Calculated properties

AlRu in Pm-3m, no. 221, one B atom captured by the Ru monovacancy, B with 7 Ru and 1 Al neighbors, one Al leaving its site to form the antisite Al_Ru, incl. vacancy formation, μ_B from B₂H₆ consumed and H₂ released, μ_Ru from pure Ru by RPBE on rescaled r²SCAN geometries (remark: not checked against measurements) → solution energy E_sol excluding zero-point energy 1.96 eV, energy of solution corrected for zero-point vibrations using r2SCAN frequencies 1.58 eV
Si₂N₂O with an amorphous structure, one He atom, at the minimum-energy site of one simulation cell, centre 2.58 Å from the closest atom of the guest-free glass, closest contact He···O = 2.60 Å by rev-vdW-DF2 on r²SCAN+rVV10 geometries (remark: not checked against measurements; a learned potential made the glass) → E_sol (vs. free gas, < 0 if bound) 0.02 eV